α-Zn2V2O7 in C2/c was studied in strained cells' levels (r2SCAN, without spin-orbit coupling), where its deformation potential Ξ of the conduction band equals 0.6 eV.
La3CuO6 in P2/m, monoclinic was studied in strained cells' levels (r2SCAN, without spin-orbit coupling), where its deformation potential Ξ of the conduction band equals 0.7 eV.
K3P in P63/mmc, hexagonal was studied in strained cells' levels (r2SCAN, without spin-orbit coupling), where its deformation potential Ξ of the conduction band equals 0.5 eV.
Within strained cells' levels (r2SCAN, without spin-orbit coupling), MgHfN2 in I41/amd, tetragonal is found to have a deformation potential Ξ of the conduction band of 4.0 eV.
Cu2BeGeS4 in I-42m, tetragonal was studied in strained cells' levels (r2SCAN, without spin-orbit coupling), where its deformation potential Ξ of the conduction band equals 4.5 eV.
Rb2Te2 in P-62m was studied in strained cells' levels (r2SCAN, without spin-orbit coupling), where its deformation potential Ξ of the conduction band equals 1.8 eV.
Within strained cells' levels (r2SCAN, without spin-orbit coupling), CuTaO3 in C2/m, monoclinic (temperature: 300, bands: hse06, carriers: electrons, doping: 19) is found to have a deformation potential Ξ of the conduction band of 2.0 eV.
Within strained cells' levels (r2SCAN, without spin-orbit coupling), Cu2MgSiSe2S2 in Pmn21 (temperature: 600, bands: hse06, carriers: electrons, doping: 19) is found to have a deformation potential Ξ of the conduction band of 5.8 eV.
Within strained cells' levels (r2SCAN, without spin-orbit coupling), GeSiO4 in I-4, tetragonal is found to have a deformation potential Ξ of the conduction band of 0.8 eV.
Ag2GaAlSe4 in I-4, tetragonal was studied in strained cells' levels (r2SCAN, without spin-orbit coupling), where its deformation potential Ξ of the conduction band equals 5.2 eV.
Within strained cells' levels (r2SCAN, without spin-orbit coupling), CIPS (CuInP2S6) in Cc is found to have a deformation potential Ξ of the conduction band of 3.9 eV.
BiScO4 in P2/c, monoclinic was studied in strained cells' levels (r2SCAN, without spin-orbit coupling), where its deformation potential Ξ of the conduction band equals 3.9 eV.
MgB4 in Pnma, orthorhombic (temperature: 900, bands: hse06, carriers: electrons, doping: 19) was studied in strained cells' levels (r2SCAN, without spin-orbit coupling), where its deformation potential Ξ of the conduction band equals 1.9 eV.
Within strained cells' levels (r2SCAN, without spin-orbit coupling), Ag2CdSiTe4 in I-4, tetragonal (temperature: 600, bands: hse06, carriers: electrons, doping: 19) is found to have a deformation potential Ξ of the conduction band of 5.5 eV.
Within strained cells' levels (r2SCAN, without spin-orbit coupling), Zn5Te4S in Imm2, orthorhombic is found to have a deformation potential Ξ of the conduction band of 5.5 eV.
Cs3Bi7Se12 in Cm was studied in strained cells' levels (r2SCAN, without spin-orbit coupling), where its deformation potential Ξ of the conduction band equals 2.9 eV.